DFT results

r2SCAN+rVV10 gives Y3AuSe2 in Immm an ε″ (interband, 3 eV) of 4.9 and an ε″ (interband, 5 eV) of 5.3.

r2SCAN gives NiAs-type MoN in P63/mmc an ε″ (interband, 3 eV) of 18 and an ε″ (interband, 5 eV) of 8.4.